Simulation summary

Crystal  Space group  Case  Method  Remark  Result
OH-terminated α-cristobalite SiO2(101), 4.9 single SiOH/nm²  -  reaction O-W(NtBu)2(NMe2)* + H2O → O-W(NtBu)2(OH)* + HNMe2 (co-reactant's ligand exchange; following O-H* + W(NtBu)2(NMe2)2 → O-W(NtBu)2(NMe2)* + HNMe2; the grafted W is bonded to one O of the surface), 1.63 nm² cell  transition-state theory on ωB97M-V//r2SCAN+rVV10  r2SCAN+rVV10 missed its lab check on barriers; the products lie above the transition state  base-10 logarithm of the rate constant (s⁻¹) at 300 °C, with the adsorbed state as the initial state 6.8; base-10 logarithm of the rate constant (s⁻¹) at 400 °C, with the adsorbed state as the initial state 7.5
clean (110) surface of tungsten  -  Al atom (in C2H5Al; bonded to C, and to 4 W of the surface) of reacted AlEt3 (split into C2H5Al (on W) and 2 × C2H5 (on W)), coverage 0.88 per nm²  r2SCAN on r2SCAN+rVV10 geometries  other products may be lower  ground-state Bader charge of Al 1.55 e; Bader charge on core-ionised Al, counting the hole's positive charge 0.25 e; change in adsorbate Bader electron population from the ground state to the core-hole state (overestimates electron transfer) 2.13
ion-pair production in the gas phase (e + TaH2Cl → TaHCl⁺ + H⁻ + e)  -  -  r2SCAN-D4//ωB97X-D3(BJ)  not checked against measurements  thermochemical onset at 0 K 9.97 eV
Ru(dmbd)(CO)3 adsorbed on Ru/Si-terminated CsCl-type RuSi(110) precovered with 1.2 dmbd per nm²  -  1.7 nm² cell, dmbd: 2,3-dimethylbutadiene  rev-vdW-DF2  -  net atoms-in-molecules (AIM) charge of the adsorbate -0.08 e; ΔΦ_ads 0.54 eV; highest unscaled harmonic adsorbate frequency ω_max 3098 1/cm
gaseous MoCp(CO)2⁺  -  triplet, cation of: dicarbonyl(cyclopentadienyl)molybdenum  r2SCAN-D4//ωB97X-D3(BJ)  the singlet is spin-contaminated, so the true gap may differ much; a ground state's spin is unsure  singlet energy relative to the triplet (without ZPE) 0.08 eV
Ge dangling bond (backed by two Ge and one O) with P in place of the Ge near the interface of HfO2 on Ge(001)  -  0.3 Å into the Ge from interface 2, the lower (001) face of Ge against HfO2  HISS  one site in one model; shallow levels aren't counted  defect charge stable across the Ge bandgap 0.00 e
MgO  -  vacancy-vacancy pair (VMg–VO), in its lowest form at each charge  r2SCAN  the supercell may bias an open shell's anisotropy; not checked against measurements  minimum dE_f/dε over defect orientations for biaxial tensile strain in the (001) plane, q = -1, EF at the VBM -78 meV/%; maximum dE_f/dε over defect orientations for biaxial tensile strain in the (001) plane, q = -1, EF at the VBM -28 meV/%; strain sensitivity of the defect formation energy under [110] uniaxial tensile stress, signed minimum over orientations (q = -1, Fermi level at VBM) -37 meV/%; formation energy change per unit tensile strain under [110] uniaxial stress, highest value over orientations, q = -1, EF at the valence band maximum -13 meV/%
scandium-doped wurtzite AlN (16.7% of cation sites)  -  (0001) film at +1% biaxial strain, one quasi-random Al40Sc8N48 cell, uniform polarization reversal through the layered hexagonal structure  HSE06 on r2SCAN+rVV10 geometries  not checked against measurements  ferroelectric switching barrier 257.3 meV per formula unit
wurtzite ZnO  P63mc  N on O's site next to a vacancy of O, charge +1, atom: N with 4 Zn at 1.86 to 1.93 Å, part of the defect  PBEsol ΔSCF on r2SCAN geometries  such values missed their lab check  ΔEB(N 1s) relative to N_O (q = -1) 1.02 eV
monoclinic ZrO2  -  Cu on the Zr site (CuZr)  r2SCAN  the spin is unsure  number of unpaired electrons in the +3 charge state 0.0; number of unpaired electrons in the +2 charge state 1; number of unpaired electrons in the +1 charge state 0.0; number of unpaired electrons in the -2 charge state 1; number of unpaired electrons in the -3 charge state 0.0; Cu site-projected magnetic moment inside the PAW augmentation sphere, defect charge +2 0.03 μ_B
Cu monomer on a monolayer of Re strained pseudomorphically to Ru(0001)  -  -  r2SCAN+rVV10  the added element's arrangement is assumed  dTS(ad–Re), shortest, lowest-barrier hop 2.47 Å; transition-state height above the clean surface's topmost atom, for the lowest-barrier hop 2.04 Å; net Bader charge at the saddle point of the lowest-energy hopping path 0.05 e; absolute Hirshfeld spin moment of the adatom at the saddle point of the easiest hop 0.00 μ_B
AlN (wurtzite), Mg content 8.33% and Zr content 8.33% of cation sites  -  (0001) film at +3% biaxial strain, one quasi-random Al40Mg4Zr4N48 cell  LDA  not checked against measurements  longitudinal bulk acoustic wave velocity along the c axis, open circuit 8.89 km s⁻¹
reaction tmeda* → CH3N(CH2)CH2CH2N(CH3)CH3* + H* on Si-terminated CoSi2(111)  -  tmeda: tetramethylethylenediamine  harmonic transition-state theory on optB88-vdW//rev-vdW-DF2  the same calculation in rev-vdW-DF2 missed its lab check on barriers  log10(k1/s⁻¹), forward step, T = 200 °C -0.1; log10(k1/s⁻¹), forward step, T = 300 °C 2.1; log10(k1/s⁻¹), forward step, T = 400 °C 3.6; log10(k_rev/s⁻¹) at 300 °C, per site at unit coverages 4.9; log10 of the reactive uptake coefficient per gas-surface collision at T = 300 °C -3.1
gas-phase reaction Si(NMe2)3(OEt) → SiH(NMe2)3 + MeCHO  -  -  transition-state theory on CCSD(T)//PBE0-D3(BJ)  not checked against measurements  log10 of the high-pressure-limit rate constant in s⁻¹ at 200 °C -21.0; log10 of the high-pressure-limit rate constant in s⁻¹ at 300 °C -15.0; log10 of the high-pressure-limit rate constant in s⁻¹ at 400 °C -10.8
zinc blende GaN co-doped with 16.7% Ca and 16.7% Si on the cation sites  -  stress-free, one quasi-random Ga32Ca8Si8N48 cell  r2SCAN+rVV10  the same calculation in HSE06 missed its lab check  calculated band gap Eg (counting any defect levels) 1.81 eV
aqueous cleavage of the Si-Si bond of Si(SiH3)(CH3)(OH)-SiH3 (a cluster model of silicon with carbon) by F⁻  -  3 further explicit waters, etchant at 1 mol/L, associative path  ωB97M-V/SMD//B3LYP-D4  this method missed its lab check  electronic part (gas phase) of the Gibbs activation barrier at 25 °C -82.9 kJ/mol; continuum solvation term of the activation Gibbs energy ΔG‡ at 25 °C 78.6 kJ/mol; ZPE contribution to ΔG‡ at 25 °C 7.4 kJ/mol; ΔH_therm contribution to ΔG‡(25 °C) -1.3 kJ/mol; −TΔS contribution to ΔG‡ at 25 °C 56.3 kJ/mol
H/Si(110) at a coverage of one H on every top-layer Si atom  -  etch step (*Si)(*SiH)2SiH + HF(g) → (*Si)(*SiH)SiHF + *SiH2 (HF breaking the Si-Si chain bond), 1.25 nm² cell  transition-state theory on RPBE//r2SCAN+rVV10  r2SCAN+rVV10 missed its lab check on barriers  log₁₀ of the barrier-crossing rate (s⁻¹ per free site) from the gas phase at 25 °C and 1 Torr -28.5; log₁₀ of the barrier-crossing rate (s⁻¹ per free site) from the gas phase at 250 °C and 1 Torr -14.8; log₁₀ of the barrier-crossing rate (s⁻¹ per free site) from the gas phase at 600 °C and 1 Torr -7.4
Ir  #225  Si dissolved  optB86b-vdW on r2SCAN geometries  the same calculation in r2SCAN missed its lab check on differences between solutes  equilibrium vacancy-mechanism diffusion activation energy Q, measured from its lowest-energy site 3.26 eV
RhAl  #221  free-standing wire, 0.44 nm across and running along [111],, 6 atoms per repeat, as Al3Rh3  PBEsol on rescaled r2SCAN geometries  this method missed its lab check on elements' work functions  Φ 4.74 eV
amorphous In-Ga-Zn oxide (In:Ga:Zn = 4:1:1)  -  In atom (bonded to 6 O; 3.48 Å from the defect) at an O vacancy holding one H (charge -1; as H on metal; the missing O was bonded to 4 In; nearest metals In at 1.8 Å, In at 2.0 Å, In at 2.6 Å, In at 2.8 Å and In at 3.4 Å)  LAK on r2SCAN geometries  such values missed their lab check, which had only other elements; a learned potential made the glass; it may ionize in a larger cell; metals trap two of the electrons, and in HSE06 such forms are almost never as stable as charge +1  ¹¹⁵In C_Q 97 MHz
gaseous PCl2  -  name: phosphorus dichloride  binary-encounter-Bethe (BEB) theory on Hartree-Fock orbitals with an ωB97M-V threshold  not checked against measurements  total electron-impact ionization cross section Q_ion(70 eV) 9.44 Å²; total electron-impact ionization cross section Q_ion(100 eV) 8.97 Å²; total electron-impact ionization cross section Q_ion(200 eV) 6.85 Å²; total electron-impact ionization cross section Q_ion(500 eV) 3.88 Å²; total electron-impact ionization cross section Q_ion(1000 eV) 2.32 Å²
the first intermediate in the aqueous oxidation of the Ge-Si bond of GeH(OH)2-SiH3 (a cluster model of SiGe) by H2O2  -  3 further explicit waters, etchant at 1 mol/L, multistep oxidation; at this point: with the bond whole  B3LYP-D4/C-PCM  -  Ge–Si_LG distance (LG: leaving group) 2.419 Å
a parallel bilayer of HfS2 on GaS in AbbA CaB stacking  -  sites lettered from the bottom, anions in capitals, strained to a common lattice  HSE06-D3(BJ) on r2SCAN+rVV10 geometries  not checked against measurements; sensitive to the layer spacing, which this method didn't relax  stacking energy ΔE referenced to AbbA BcA 12.51 meV per unit cell
Cl replacing one S atom in isolated 1L pentagonal PdS2  -  -  HSE06  such values missed their lab check  transition level ε(+/0) measured from the VBM -0.12 eV; transition level ε(+/0) measured down from the CBM 2.30 eV; absolute (+1/0) transition level (vacuum level = 0) -6.32 eV; transition level ε(0/-) measured from the VBM 1.77 eV; transition level ε(0/-) measured down from the CBM 0.42 eV; absolute (0/-1) transition level (vacuum level = 0) -4.44 eV
Al(CH3CH(CH2)CH3)F/Al3Ta(110) (Al termination)  -  -  rev-vdW-DF2  this method missed its lab check  ΔE_form (ref. Al(s), CH4(g), HF(g), H2(g)) 0.04 eV
amorphous oxide with a metal composition of In:Ga:Zn = 1:1:2  -  O atom (bonded to 1 In, 1 Ga and 1 Zn; 2.86 Å from the defect) at interstitial H (charge +1; as a hydroxyl; nearest metals Zn at 2.3 Å, Zn at 2.5 Å, Ga at 2.5 Å, In at 2.9 Å and Ga at 3.0 Å)  HSE06 on r2SCAN geometries  such values missed their lab check; a learned potential made the glass  ¹⁷O quadrupole coupling C_Q (eQV_zz/h) 5.87 MHz
gaseous Zn(Me-amd)  -  name: (N,N'-dimethylacetamidinato)zinc  ωB97M-V without VV10//ωB97X-D3(BJ)  not checked against measurements  rotationally averaged electronic polarisability in the static limit 15.6 Å3
metathesis reaction ReF6 + Al(CH3)3 → Re(CH3)F5 + Al(CH3)2F in the gas phase  -  -  r2SCAN-D4//ωB97X-D3(BJ)  not checked against measurements; strong spin-orbit coupling is left out  doublet TS enthalpy relative to isolated reactants (T = 298 K) 3.1 kJ/mol
gaseous WF5(NEtMe)  -  name: (ethylmethylamido)pentafluorotungsten  r2SCAN-D4//ωB97X-D3(BJ)  not checked against measurements; the ion is at best metastable  IP_ad 8.83 eV
GaN  -  Ge on the N site (GeN), charge 0, spin 1/2, about C1 symmetry, nucleus: Ga with 4 N at 1.93 to 1.95 Å, 5.0 Å from the atom with the most spin  DD-PBE0 on HSE06 geometries  the isotropic part lacks core polarization  ⁶⁹Ga isotropic hyperfine coupling 26.8 MHz; anisotropic part (A∥ − a_iso)/2 of the ⁶⁹Ga hyperfine interaction 3.57 MHz
amorphous oxide with a metal composition of In:Ga:Zn = 2:1:3  -  O atom (bonded to 1 In, 1 Ga and 2 Zn; 2.84 Å from the defect) at an O vacancy holding one H (charge +1; as H on metal; the missing O was bonded to 1 In, 2 Ga and 1 Zn; nearest metals Ga at 1.8 Å, Zn at 2.0 Å, Ga at 2.3 Å, In at 2.6 Å and In at 3.3 Å)  r2SCAN  not checked against measurements; a learned potential made the glass; without the cell's charged background, about 0.2 eV higher per unit of positive charge; with the core hole its sign may differ  initial-state chemical shift of the O 1s binding energy from its mean in the defect-free film 0.52 eV; defect-induced initial-state shift in the O 1s binding energy of the same atom -0.11 eV
gaseous W(NH2)3  -  name: triamidotungsten  ωB97M-V//ωB97X-D3(BJ)  -  ground-state multiplicity 4